| Compound | Symmetry | System | Theory | Remark | Result |
|---|---|---|---|---|---|
| trigonal yttrium oxyfluoride | - | Sb(Y), growth conditions chosen to minimise the dopant's formation energy, chemical potentials of 0 eV (Sb) and -6.2 eV (Y) referenced to the elements | r²SCAN with HSE06 band edges | not checked against measurements | E_form at the VBM (q = +2) -3.76 eV; E_form at the VBM (q = +1) -1.28 eV; E_form at the VBM (q = 0) 1.04 eV; midgap formation energy 1.04 eV |
| corundum-type gallium oxide | - | B(O), growth conditions chosen to minimise the dopant's formation energy, chemical potentials of -1.53 eV (B) and -3.34 eV (O) referenced to the elements | r²SCAN with HSE06 band edges | not checked against measurements | E_form at the VBM (q = +3) -6.52 eV; E_form at the VBM (q = -1) 10.56 eV; E_form at the VBM (q = -2) 14.88 eV; E_form at the VBM (q = -3) 20.15 eV; midgap formation energy 0.44 eV |
| h-boron nitride | - | Pt(B), growth conditions chosen to minimise the dopant's formation energy, chemical potentials of 0 eV (Pt) and -1.77 eV (B) referenced to the elements | r²SCAN+rVV10 with HSE06 band edges | not converged with the cell's size; not checked against measurements | E_form at the VBM (q = +1) 5.48 eV; E_form at the VBM (q = 0) 7.35 eV; E_form at the VBM (q = -1) 10.50 eV; E_form at the VBM (q = -2) 14.90 eV; midgap formation energy 7.35 eV |
| GeSi3 | P-4m2 | vanadium (V, which isn't a vacancy) on Ge's site, an ordered alloy, in the growth that favours it most, with chemical potentials relative to the elements of -1.39 eV for V and 0 eV for Ge | r²SCAN with HSE06 band edges | the defect may not keep this charge in a larger cell; not checked against measurements | E_form at the VBM (q = +1) 4.67 eV |
| gallium arsenide | - | Ti(Ga), growth conditions chosen to minimise the dopant's formation energy, chemical potentials of -2.13 eV (Ti) and -0.9 eV (Ga) referenced to the elements | r²SCAN with HSE06 band edges | not checked against measurements | E_form at the VBM (q = +1) 1.16 eV; E_form at the VBM (q = 0) 1.72 eV; E_form at the VBM (q = -1) 2.90 eV; midgap formation energy 1.72 eV |
| germanium | - | Feᵢ, at the chemical-potential limit giving the lowest formation energy, Δμ(Fe) = -0.11 eV (elemental reference) | r²SCAN with HSE06 band edges | an unsure finite-size correction; a lower state may be missing; not checked against measurements | E_form at the VBM (q = +1) 2.26 eV; E_form at the VBM (q = 0) 2.71 eV; E_form at the VBM (q = -1) 4.04 eV; midgap formation energy 2.64 eV |
| tetragonal perovskite barium titanate | - | Asᵢ, at the chemical-potential limit giving the lowest formation energy, Δμ(As) = 0 eV (elemental reference) | r²SCAN with HSE06 band edges | the perfect host is probably unstable at 0 K; a lower state may be missing; an unsure finite-size correction; not checked against measurements | E_form at the VBM (q = +5) -3.89 eV |
| bixbyite scandium oxide | - | W(Sc), substitutional 8a site bonded to 6 O, mean bond length at the site 2.12 Å, atoms exchanged with the pure elemental phases | HSE06 | a hybrid suits this metal reservoir poorly; not checked against measurements | E_form at the VBM (q = -1) 12.06 eV |